Simulation summary

| Crystal | Space group | Case | Method | Remark | Result | measured |
|---|---|---|---|---|---|---|
| I41/amd TiO2(112) on P-4m2 AlInP2(112) [zincblende (110)] | - | - | r2SCAN+rVV10 with HSE06 band edges | - | VBO (TiO2 − AlInP2) -2.95 eV; CBO (TiO2 − AlInP2) -1.55 eV | - |
| InAs/AlAs1−xSbx (x = 0.75) heterojunction on a (001) InP substrate | - | - | HSE06+SOC | - | CBO (AlAs0.25Sb0.75 − InAs) 1.05 eV; VBO (InAs − AlAs0.25Sb0.75) -0.109 eV; calculated band gap of InAs 0.319 eV; calculated band gap of AlAs0.25Sb0.75 1.26 eV | - |
| As2Se3(010)/Sr2SnS4(010), lattice match 3 | - | - | r2SCAN+rVV10 | - | W_sep 0.413 J/m²; shortest nearest-neighbour distance across the interface 2.90 Å; interface dipole 0.314 eV | - |
| ZnTe(110)/SnS(100) | - | - | r2SCAN+rVV10 | - | W_sep 0.264 J/m²; shortest nearest-neighbour distance across the interface 3.56 Å; interface dipole 0.114 eV | - |
| BaMoO3(100)/CuAl(001) | - | - | r2SCAN+rVV10 | - | W_sep 2.46 J/m²; shortest nearest-neighbour distance across the interface 1.89 Å; contact potential difference -0.746 eV | - |
| Na5Mg6Zn4Al5S20 | Cm | - | r2SCAN | - | bulk modulus K 55 GPa | - |
| inverse spinel Mg2SnO4 | Imma | - | r2SCAN | - | theoretical density 4.76 g cm⁻³; E_hull (compound itself excluded from the hull) 10 meV per atom; cohesive energy Ec 5.08 eV atom⁻¹ | Mg2SnO4 (Fd-3m): density = 4.74 g/cm³ |
| GaAs0.0625Sb0.9375/AlAs on In0.9625Ga0.0375P(110) | - | - | HSE06+SOC | - | CBO (AlAs − GaAs0.0625Sb0.9375) 0.0729 eV; VBO (GaAs0.0625Sb0.9375 − AlAs) 1.35 eV; calculated band gap of GaAs0.0625Sb0.9375 0.392 eV; calculated band gap of AlAs 1.82 eV | - |
| CsF(100)/rhombohedral BaTiO3(11-20) | - | - | r2SCAN+rVV10 | - | W_sep 0.613 J/m²; shortest nearest-neighbour distance across the interface 2.03 Å; interface dipole -2.47 eV | - |
| Au(111)/Ti3AlC2(0001) | - | - | r2SCAN+rVV10 | - | W_sep 4.29 J/m²; shortest nearest-neighbour distance across the interface 2.62 Å; contact potential difference 0.409 eV | - |
| Fe(110)/Sr-terminated orthorhombic perovskite-type SrHfO3(101) | - | - | r2SCAN+rVV10 | this method failed a lab check: a work of adhesion's change between two substrates | W_sep 1.54 J/m²; min(W_sep, 2γ_metal) 1.54 J/m²; contact angle θ 117 degrees | - |
| Ag2MoO4(111) on MoSe2(0001) | - | - | r2SCAN+rVV10 with HSE06 band edges | - | VBO (Ag2MoO4 − MoSe2) -0.120 eV; CBO (Ag2MoO4 − MoSe2) 1.97 eV | - |
| a-Al2O3 covered by PbPt | - | - | r2SCAN | a learned potential made the glass; this method failed a lab check: effective work function on HfO₂ | gate electrode EWF 4.04 eV | - |
| In0.3125Ga0.6875As0.375Sb0.625/InxAl1−xSb (x = 0.25) heterojunction on a (001) InAs substrate | - | - | HSE06+SOC | - | CBO (In0.25Al0.75Sb − In0.3125Ga0.6875As0.375Sb0.625) 0.833 eV; VBO (In0.3125Ga0.6875As0.375Sb0.625 − In0.25Al0.75Sb) 0.0847 eV; calculated band gap of In0.3125Ga0.6875As0.375Sb0.625 0.308 eV; calculated band gap of In0.25Al0.75Sb 1.23 eV | - |
| Ni3Si(100)/SrTiO3(100) | - | - | r2SCAN+rVV10 | this method failed a lab check: work of separation | W_sep 2.38 J/m² | - |
| Co3Si5P | P-3m1 | compare: mixture | PBEsol | - | volume V from the PBE functional revised for solids (PBEsol) 12.46 Å³ per atom; PBEsol formation enthalpy ΔHf at 0 K -0.562 eV atom⁻¹ | - |